First-principles data

With LDA, we obtain for Ca-Si co-doped h-BN-like AlN (16.7% Ca, 16.7% Si of cation sites), constrained to be planar (in-plane lattice fixed to that of wurtzite (0001) at +3% biaxial strain, one Al32Ca8Si8N48 special quasirandom structure) (remark: not checked against measurements) a relative energy (wurtzite film = 0) of 261.8 meV per formula unit.
Calculations on layered hexagonal (held flat) AlN with Ca on 8.33% of the cation sites and Ti on 8.33% of the cation sites (clamped to the wurtzite phase's (0001) plane at +2% biaxial strain, one quasi-random Al40Ca4Ti4N48 cell) with r²SCAN+rVV10 (remark: not checked against measurements) yield a relative energy (wurtzite film = 0) of 232.6 meV per formula unit.
Calculations on layered hexagonal ZnO alloyed with Ca (8.33% of the cation sublattice), flat layers imposed (in-plane lattice fixed to that of wurtzite (0001) at +2% biaxial strain, one Zn44Ca4O48 special quasirandom structure) with HSE06 on r²SCAN+rVV10 geometries (remark: not checked against measurements) yield a relative energy (wurtzite film = 0) of 165.4 meV per formula unit.
Calculations on layered hexagonal (held flat) ZnO with Be on 25% of the cation sites (clamped to the wurtzite phase's (0001) plane at -1% biaxial strain, one quasi-random Zn36Be12O48 cell) with r2SCAN (remark: not checked against measurements) yield a relative energy (wurtzite film = 0) of 249.9 meV per formula unit.
With r²SCAN+rVV10, we obtain for Mg-Hf co-doped h-BN-like AlN (16.7% Mg, 16.7% Hf of cation sites), constrained to be planar (in-plane lattice fixed to that of wurtzite (0001) at 0% biaxial strain, one Al32Mg8Hf8N48 special quasirandom structure) (remark: not checked against measurements) a relative energy (wurtzite film = 0) of 254.2 meV per formula unit.
With HSE06 on r²SCAN+rVV10 geometries, we obtain for Zn-Hf co-doped h-BN-like AlN (8.33% Zn, 8.33% Hf of cation sites), constrained to be planar (in-plane lattice fixed to that of wurtzite (0001) at +1% biaxial strain, one Al40Zn4Hf4N48 special quasirandom structure) (remark: not checked against measurements) a relative energy (wurtzite film = 0) of 291.9 meV per formula unit.
With r2SCAN, we obtain for layered hexagonal GaN alloyed with Gd (33.3% of the cation sublattice), flat layers imposed (in-plane lattice fixed to that of wurtzite (0001) at 0% biaxial strain, one Ga32Gd16N48 special quasirandom structure) (remark: not checked against measurements) a relative energy (wurtzite film = 0) of 344.4 meV per formula unit.
Calculations on layered hexagonal (held flat) GaN with Zn on 16.7% of the cation sites and Si on 16.7% of the cation sites (clamped to the wurtzite phase's (0001) plane at +2% biaxial strain, one quasi-random Ga32Zn8Si8N48 cell) with r²SCAN+rVV10 (remark: not checked against measurements) yield a relative energy (wurtzite film = 0) of 479.5 meV per formula unit.
With HSE06 on r²SCAN+rVV10 geometries, we obtain for silicon-doped, cation-deficient AlN, hexagonal BN-like polymorph with planarity enforced, 6.25% dopant and 2.08% compensating vacancies on cation sites (in-plane lattice fixed to that of wurtzite (0001) at -3% biaxial strain, one Al44Si3N48 special quasirandom structure) (remark: not checked against measurements) a relative energy (wurtzite film = 0) of 633.0 meV per formula unit.